First-principles data

| Formula | Space group | System | Functional | Result | experimental value |
|---|---|---|---|---|---|
| monoclinic Ga3AgLa2 | Cm | - | PBEsol | longitudinal sound speed in the polycrystalline material 4.120 km s⁻¹; isotropic aggregate VS 2.397 km s⁻¹; Debye temperature from elastic constants 281.1 K | - |
| Lu2Zr2S7 | Fd-3m | - | LDA | E_form -1.7 eV/atom | - |
| α-strontium metasilicate | C2/c | +1.2% biaxial strain in the (001) plane | r2SCAN+D3(BJ) | orientationally averaged electronic relative permittivity εr,∞ 2.619; long-wavelength index of refraction (isotropic average) 1.618 | unstrained SrSiO3 (C2/c): refractive index 1.637 (at 589 nm, greatest principal value) |
| B2 ruthenium aluminide | Pm-3m | -1.5% biaxial strain in the (110) plane | PBEsol | lowest Γ-point phonon frequency excluding acoustic modes (imaginary reported as negative) 316.0 cm^-1 | - |
| InAl3Sb4 | I-42m | +1% biaxial strain in the (100) plane | HSE06 | computed smallest direct gap 1.542 eV | - |
| rhombohedral ZrHgF6 | R-3 | - | TASK | electron effective mass m* 0.86 m0 | - |
| cubic GaCuIrMg | F-43m | - | r2SCAN | N(E) within ~0.2 eV of EF 0.353 states/eV per atom; average band velocity magnitude at EF 8.282 10⁵ m/s | - |
| tetragonal GaPd2Mg | P4/mmm | - | SCAN | atomic volume 15 Å³/atom | - |